compound; case; functional; remark; Cu 2p3/2 binding energy (referenced to the Fermi level, calibrated to one measured line) [eV]; ΔBE(Cu 2p3/2) vs. the substrate peak [eV]
bare Cu(111); "surface Cu atom (bonded to 9 Cu, and to Cl of the adsorbate; 0.1 Å above the adsorbate-free surface's top heavy atom; one of 4 alike) beside reacted Al2Cl6 (split into Al2Cl5 (on Cu) and Cl (on Cu)), coverage 1.14 per nm²"; RPBE ΔSCF on r2SCAN+rVV10 geometries; "its lab check passed, but had no case like this; other products may be lower"; 932.56; -0.25